First-principles data

At the WC level, Be17Zr2 in R-3m shows a N(E) within ~0.4 eV of EF of 0.164 states/eV per atom.
At the optB88-vdW level, Al_Si in B20 nickel monosilicide (1 out of 16) (remark: doubtful: the average over energy may be far from the value at the Fermi level itself, and can even change the other way) shows a N(E) within ~0.4 eV of EF of 0.337 states/eV per atom.
At the PBEsol level, Mn substituting for Cr (3-fold site) in Cr23C6 in Fm-3m (1 in 23) shows a N(E) within ~0.4 eV of EF of 0.864 states/eV per atom.
At the r2SCAN+SOC level, Pd_Au in AuAg2 in Fddd (1 out of 8) shows a N(E) within ~0.4 eV of EF of 0.293 states/eV per atom.
According to PBEsol, Zn_Cu (4-fold site) in Ba2Cu3O5 in C2/m (1 out of 15) has a N(E) within ~0.4 eV of EF of 0.321 states/eV per atom.
At the r2SCAN-L level, Pd3Au2In2 in R-3m shows a N(E) within ~0.4 eV of EF of 0.342 states/eV per atom.
At the PBEsol level, Rh3Co4Ti in Pmm2 shows a N(E) within ~0.4 eV of EF of 1.190 states/eV per atom, a DOS spin polarization near EF of -9.37 % and a maximum site-projected spin moment of 1.720 μB.
According to HSE06, W_V (site 1 of 4) in CaV4O10 in Pm (1 out of 8) has a N(E) within ~0.4 eV of EF of 0.014 states/eV per atom, a total spin magnetic moment of the cell of 1 μB and a maximum site-projected spin moment of 0.776 μB.